Simulation summary

| compound | system | method | remark | minimum Ru-Ru interatomic distance measured from the antisite atom [angstrom] | shortest Ru-Al interatomic distance around the antisite [angstrom] | Ru-antisite Bader charge [e] | Hirshfeld magnetic moment of the Ru antisite [μ_B] | V_Voronoi of the Ru antisite atom [Å³] |
|---|---|---|---|---|---|---|---|---|
| Ru_Al substitutional defect at the coincidence-site interface of RuAl(110) and TiN(111) with N termination of TiN | most stable site, one antisite atom per 1.64 nm², matched at 13:21 surface cells, rotated by 11.3°, TiN strained by 1.7% and -1.2% | DFT-r2SCAN | an idealized interface, with no sites tried inside the TiN | 2.56 | 2.89 | 0.05 | 1.40 | 13.5 |